DFT results

According to r²SCAN on r²SCAN+rVV10 geometries, one Xe atom in hydrogenated amorphous silicon, with 10% H (modelled as H12Si108) (at one cell's bottleneck, in a ring of 12 Si atoms, centred 2.44 Å from the nearest atom of the undisturbed glass, closest contact Xe to Si 2.78 Å) (remark: not checked against measurements; a learned potential made the glass; one of the path's saddles is unconfirmed, so the barrier may be too low; a lower path may be missing) has an activation energy for permeation, from the gas phase to the top of the easiest path through the glass of 6.81 eV and a migration barrier from the lowest-energy site to the highest saddle point on the most favorable path through the glass of 6.61 eV.
According to r²SCAN, Cu diffusion in bulk fcc Rh (remark: this method missed its lab check) has an E_a (diffusion, incl. any defect formation) of 3.44 eV.
According to r²SCAN+rVV10, the reaction Ga-O + NH3 → Ga-NH2 + H-O of one molecule with one Ga-O bond in a-Ga2O3 (at one 1.88 Å bond picked as typical, with the attacked Ga bonded to 4 O, and the leaving O to 3 Ga at angles of 123° and 136° to the bond, with the molecule beside it, before it reacts) (remark: a learned potential made the glass; other bonds change too) has a r(Ga_attacked–O_leaving) of 1.85 Å, a separation between the Ga under attack and the incoming molecule's N of 2.89 Å, an interatomic distance between the reacting molecule's N and the migrating H of 1.02 Å and a d(O_leaving–H_transferred) of 3.13 Å.
According to r²SCAN+rVV10, the band of the antisymmetric deformation of CH3 bonded to Si (6 modes per cell) at the reacting site after the step SiMe3(NMe2) → SiMe3* + NMe2* on uncovered hexagonal La2O3(0001) (1.2 nm² cell) (remark: such values missed their lab check in r2SCAN+rVV10; the product may have lower forms) has an intensity-weighted mean harmonic frequency of 1450 cm^-1 and a harmonic wavenumber ν̃ of the deuterated analogue (D instead of H) of 1047 cm^-1.
According to r²SCAN on HSE06 geometries, Mg on Ti's site next to a vacancy of O in tetragonal SrTiO3 (I4/mcm) (charge +1, spin 1/2, on the O site with 4 Sr and 2 Ti at a mean 2.49 Å, about C1 symmetry, nucleus: Sr with 11 O at 2.60 to 2.84 Å, 2.6 Å from the atom with the most spin) (remark: this charge is never the stable one; some of the distortion may be the host's own) has a nuclear quadrupole coupling constant of ⁸⁷Sr of -30.0 MHz and a site spin magnetisation (Voronoi-cell integration) of -0.004 electrons.
At the ωB97X-D3(BJ) level, gaseous PtMe2(PMe3)⁻ (doublet, anion of: dimethyl(trimethylphosphine)platinum) shows a stockholder (Hirshfeld) charge on Pt of -0.10 e, a minimum Hirshfeld partial charge on any one CH3 ligand of -0.42 e, a most positive Hirshfeld partial charge among the CH3 ligands of -0.34 e, a Hirshfeld group charge on the Me3P ligand of -0.14 e, a Hirshfeld atomic spin population of platinum of 0.59 and a lowest integrated Hirshfeld spin density on a single CH3 ligand of 0.07.
At the HSE06 + one-dimensional multiphonon theory level, Sn on Hf's site next to Ta on Hf's site in monoclinic HfO2 (P21/c) (net spin 0 μB at charge +1 and 1 μB at charge 0, in a metastable form at charge 0) (remark: one charge is never the lowest (negative U); from an extrapolated curve; near or past the s-wave limit, so it only shows fast capture; such values missed their lab check badly, and real capture can be far faster) shows a direct multiphonon-emission cross section for conduction-band electron capture at room temperature, q = +1 of 8.2e-14 cm², a direct multiphonon-emission cross section for conduction-band electron capture at 150 K, q = +1 of 1.4e-13 cm², a direct multiphonon-emission cross section for conduction-band electron capture at 450 K, q = +1 of 6.1e-14 cm², a direct multiphonon electron capture coefficient at room temperature for the defect in charge state +1 of 7.7e-07 cm³/s and an activation energy of the electron capture cross-section near 300 K, charge state +1 of -0.02 eV.
According to r²SCAN, HfO2 in the orthorhombic Pbcn structure with 6.25% Sn substitution on the cation sublattice (clamped to the polar phase's (001) plane at 0% biaxial strain, in its own lowest orientation, one quasi-random Hf30Sn2O64 cell) (remark: not checked against measurements) has a shortest pseudocubic lattice parameter of 5.027 Å, an intermediate pseudocubic lattice parameter of 5.255 Å and a largest pseudocubic lattice parameter of 5.631 Å.